Simulation summary

crystal & symmetry & system & method & remark & lowest stable charge state q [e] \\
\hline
rhombohedral perovskite lanthanum aluminium oxide & - & In incorporated on the Al sublattice (In_{Al}) & DD-RSH-CAM & a further charge may be stable & 0.00 \\
rhombohedral ordered PbZr₀.₅Ti₀.₅O₃ & R3m & Ni incorporated on the Ti sublattice (Ni_{Ti}) & HSE06 & a charge may not be stable; the carriers may be the host's own; a further charge may be stable; this method missed its lab check & -4 \\
beta-Si3N4 & P63/m & Y on Si's site & r2SCAN with HSE06 band edges & a charge may not be stable; a further charge may be stable; the carriers may be the host's own; this method missed its lab check & -3 \\
orthorhombic tritantalum pentanitride & Cmcm & Sc incorporated on the Ta sublattice (Sc_{Ta}), Wyckoff position 4c, coordinated by 6 N at an average distance of 2.08 Å & HSE06 & a lower state may be missing & -2 \\
HfZrO4 & P21 & interstitial Pt, an ordered alloy & HSE06 & a further charge may be stable; a lower state may be missing; the guest may have taken a host atom's site; this method missed its lab check & -4 \\
trigonal yttrium oxide fluoride & - & Ca incorporated on the Y sublattice (Ca_{Y}) & DD-RSH-CAM & a further charge may be stable; this method missed its lab check & -1 \\
alpha-gallium sesquioxide & R-3c & Sr incorporated on the Ga sublattice (Sr_{Ga}) & HSE06 & a further charge may be stable; not checked against measurements & -1 \\
monoclinic Al₇BN₈ & Cm & Cr incorporated on the B sublattice (Cr_{B}), ordered phase of the alloy & r2SCAN with HSE06 band edges & the carriers may be the host's own; a charge may not be stable; this method missed its lab check & -2 \\
cubic ordered Mg₀.₂₅Zn₀.₇₅Se & P-43m & P at an interstitial site (Pᵢ), ordered phase of the alloy & DD-RSH-CAM & a lower state may be missing; this method missed its lab check & -1 \\
cubic ordered Mg₀.₇₅Cd₀.₂₅Te & P-43m & Pb incorporated on the Mg sublattice (Pb_{Mg}), ordered phase of the alloy & r2SCAN+rVV10 with HSE06 band edges & a further charge may be stable & 0.00 \\
tetragonal ordered In₀.₅Al₀.₅P & P-4m2 & Si incorporated on the P sublattice (Si_{P}) & HSE06 & not checked against measurements & -1 \\
cubic ordered AlSb₀.₇₅As₀.₂₅ & P-43m & W incorporated on the Al sublattice (W_{Al}), ordered phase of the alloy & DD-RSH-CAM & a charge may not be stable & -1 \\
1T-HfS2 & P-3m1 & Rh on Hf's site & HSE06 & a lower state may be missing; a further charge may be stable & -1 \\
zinc-blende cadmium(II) telluride & F-43m & Ta incorporated on the Cd sublattice (Ta_{Cd}) & HSE06 & a further charge may be stable & 0.00 \\
cubic ordered In₀.₂₅Al₀.₇₅P & P-43m & Au incorporated on the Al sublattice (Au_{Al}), ordered phase of the alloy & DD-RSH-CAM & - & -2 \\
tetragonal ordered Ga₀.₅Al₀.₅Sb & P-4m2 & Pt incorporated on the Al sublattice (Pt_{Al}), ordered phase of the alloy & DD-RSH-CAM & a charge may not be stable; a further charge may be stable & -2 \\